Relaxed structures from a DFT study of an adatom of Zr on free-standing monolayer 2H-MoTe2

They can include metastable forms and reference structures, such as a clean host or a free molecule. Learned potentials proposed many of the starting structures, and made any amorphous part.

A slab (Mo81Te162Zr, charge -2, net moment 2 μB), relaxed in r2SCAN+rVV10:
244
Lattice="31.8562 0 0 -15.9281 27.5883 0 0 0 20" pbc="T T F"
Te 15.928 23.414 7.256
Te 10.606 2.04 7.405
Te 14.155 2.041 7.393
Te 17.701 2.041 7.393
Te 21.251 2.041 7.404
Te 3.536 2.101 7.381
Te 7.056 2.053 7.427
Te 24.8 2.053 7.428
Te 28.321 2.101 7.381
Te -1.765 5.113 7.443
Te 1.765 5.113 7.443
Te 5.306 5.126 7.42
Te 8.842 5.113 7.4
Te 12.383 5.107 7.395
Te 15.928 5.107 7.391
Te 19.473 5.107 7.395
Te 23.014 5.113 7.4
Te 26.55 5.126 7.42
Te -3.535 8.187 7.404
Te 0 8.184 7.411
Te 3.535 8.187 7.404
Te 7.075 8.185 7.399
Te 10.615 8.177 7.393
Te 14.157 8.175 7.389
Te 17.699 8.175 7.389
Te 21.242 8.177 7.393
Te 24.781 8.185 7.399
Te -5.305 11.247 7.393
Te -1.768 11.246 7.397
Te 1.768 11.246 7.397
Te 5.305 11.247 7.393
Te 8.845 11.245 7.389
Te 12.386 11.242 7.39
Te 15.928 11.242 7.388
Te 19.47 11.242 7.39
Te 23.011 11.245 7.389
Te -7.074 14.308 7.39
Te -3.535 14.307 7.388
Te 0 14.308 7.389
Te 3.535 14.307 7.388
Te 7.074 14.308 7.39
Te 10.614 14.308 7.388
Te 14.156 14.308 7.393
Te 17.701 14.308 7.393
Te 21.242 14.308 7.388
Te -8.84 17.37 7.39
Te -5.3 17.368 7.387
Te -1.767 17.369 7.387
Te 1.767 17.369 7.387
Te 5.3 17.368 7.387
Te 8.84 17.37 7.39
Te 12.38 17.375 7.401
Te 15.928 17.365 7.391
Te 19.476 17.375 7.401
Te -10.609 20.438 7.4
Te -7.069 20.428 7.403
Te -3.532 20.43 7.388
Te 0 20.431 7.388
Te 3.532 20.43 7.388
Te 7.069 20.428 7.402
Te 10.609 20.437 7.4
Te 14.164 20.428 7.426
Te 17.692 20.428 7.425
Te -8.814 23.48 7.378
Te -5.298 23.494 7.399
Te -1.766 23.495 7.389
Te 1.766 23.495 7.389
Te 5.299 23.496 7.399
Te 8.814 23.479 7.378
Te -7.088 26.557 7.411
Te -3.542 26.563 7.394
Te 0 26.563 7.393
Te 3.542 26.563 7.394
Te 7.088 26.557 7.411
Te 0 2.02 7.487
Te -12.389 23.513 7.478
Te 12.388 23.512 7.477
Te -10.637 26.56 7.456
Te 10.637 26.56 7.456
Te -14.141 26.521 7.554
Te 14.141 26.52 7.554
Mo 7.098 0.008 9.211
Mo 24.758 0.008 9.211
Mo 3.606 0.181 9.24
Mo 28.25 0.181 9.24
Mo 1.814 3.078 9.244
Mo 5.283 3.096 9.225
Mo 8.847 3.08 9.2
Mo 12.388 3.064 9.188
Mo 15.928 3.063 9.184
Mo 19.469 3.064 9.188
Mo 23.01 3.08 9.2
Mo 26.574 3.096 9.225
Mo 30.042 3.077 9.244
Mo 10.617 6.136 9.189
Mo 14.158 6.132 9.183
Mo 17.698 6.132 9.183
Mo 21.239 6.136 9.189
Mo -3.547 6.167 9.212
Mo 0 6.166 9.226
Mo 3.547 6.167 9.212
Mo 7.088 6.152 9.2
Mo 24.768 6.152 9.2
Mo -5.307 9.214 9.193
Mo -1.77 9.216 9.2
Mo 1.77 9.216 9.2
Mo 5.307 9.214 9.193
Mo 8.848 9.208 9.187
Mo 12.388 9.198 9.183
Mo 15.928 9.197 9.181
Mo 19.469 9.198 9.183
Mo 23.008 9.208 9.187
Mo -7.076 12.268 9.184
Mo -3.537 12.273 9.187
Mo 0 12.273 9.189
Mo 3.537 12.273 9.187
Mo 7.076 12.268 9.184
Mo 10.614 12.265 9.182
Mo 14.157 12.26 9.182
Mo 17.699 12.26 9.182
Mo 21.242 12.265 9.182
Mo -8.842 15.325 9.183
Mo -5.3 15.327 9.183
Mo -1.767 15.329 9.183
Mo 1.767 15.329 9.183
Mo 5.3 15.327 9.183
Mo 8.842 15.325 9.183
Mo 12.379 15.321 9.185
Mo 15.928 15.323 9.187
Mo 19.477 15.321 9.185
Mo -10.597 18.388 9.191
Mo -7.064 18.376 9.186
Mo -3.531 18.388 9.183
Mo 0 18.389 9.182
Mo 3.531 18.388 9.183
Mo 7.064 18.376 9.186
Mo 10.597 18.387 9.191
Mo 14.163 18.361 9.196
Mo 17.693 18.361 9.197
Mo -5.288 21.446 9.189
Mo -1.765 21.45 9.184
Mo 1.765 21.45 9.184
Mo 5.289 21.447 9.189
Mo 12.37 21.41 9.207
Mo 19.486 21.409 9.207
Mo -8.828 21.455 9.199
Mo 8.828 21.455 9.199
Mo 15.929 21.498 9.22
Mo 14.357 24.297 9.231
Mo 17.496 24.299 9.231
Mo -10.5 24.475 9.223
Mo -7.064 24.496 9.2
Mo -3.525 24.517 9.188
Mo 0 24.515 9.184
Mo 3.525 24.517 9.188
Mo 7.064 24.496 9.2
Mo 10.501 24.474 9.223
Mo -5.303 27.578 9.192
Mo -1.769 27.585 9.185
Mo 1.769 27.585 9.185
Mo 5.303 27.582 9.194
Mo 0 0.033 9.305
Te -14.042 26.464 10.932
Te 14.042 26.464 10.932
Te 10.618 2.04 10.98
Te 14.158 2.041 10.978
Te 17.698 2.041 10.978
Te 21.239 2.041 10.984
Te 7.08 2.055 10.995
Te 24.777 2.055 10.995
Te 5.321 5.146 11.003
Te 8.853 5.12 10.991
Te 12.389 5.11 10.978
Te 15.928 5.108 10.975
Te 19.467 5.11 10.978
Te 23.003 5.12 10.991
Te 26.535 5.146 11.004
Te -1.78 5.152 11.01
Te 1.78 5.152 11.01
Te -3.542 8.206 10.999
Te 0 8.21 11.006
Te 3.542 8.206 10.999
Te 7.082 8.196 10.987
Te 10.619 8.181 10.978
Te 14.158 8.176 10.975
Te 17.698 8.176 10.975
Te 21.237 8.181 10.978
Te 24.774 8.196 10.987
Te 8.848 11.249 10.979
Te 12.387 11.243 10.974
Te 15.928 11.241 10.974
Te 19.47 11.243 10.974
Te 23.008 11.249 10.979
Te -5.309 11.256 10.983
Te -1.77 11.26 10.987
Te 1.77 11.26 10.987
Te 5.309 11.256 10.983
Te -7.073 14.309 10.977
Te -3.536 14.312 10.981
Te 0 14.314 10.981
Te 3.536 14.312 10.981
Te 7.073 14.309 10.977
Te 10.612 14.305 10.978
Te 14.155 14.303 10.976
Te 17.702 14.303 10.976
Te 21.244 14.305 10.978
Te -8.836 17.364 10.983
Te -5.297 17.365 10.981
Te -1.766 17.369 10.978
Te 1.766 17.369 10.978
Te 5.297 17.365 10.981
Te 8.836 17.364 10.983
Te 12.376 17.365 10.981
Te 15.928 17.354 10.995
Te 19.481 17.365 10.98
Te -10.599 20.421 10.997
Te -7.06 20.42 10.98
Te -3.527 20.427 10.982
Te 0 20.43 10.978
Te 3.527 20.427 10.982
Te 7.06 20.419 10.98
Te 10.599 20.421 10.997
Te 14.156 20.409 10.991
Te 17.701 20.409 10.991
Te -12.371 23.475 10.965
Te -8.791 23.465 11.037
Te -5.286 23.488 10.984
Te -1.763 23.493 10.98
Te 1.763 23.493 10.98
Te 5.286 23.491 10.986
Te 8.791 23.465 11.037
Te 12.37 23.474 10.966
Te -10.59 26.558 10.994
Te -7.067 26.554 10.99
Te -3.533 26.561 10.983
Te 0 26.562 10.977
Te 3.533 26.561 10.983
Te 7.067 26.555 10.99
Te 10.59 26.558 10.994
Te 0 2.139 11.109
Te 3.558 2.115 11.101
Te 28.299 2.115 11.101
Te 15.928 23.406 11.22
Zr 15.928 27.439 12.744
